First-principles data

compound; space group; method; εs
trigonal MgPb₂Br₆; P3̄1m; r2SCAN; 16.5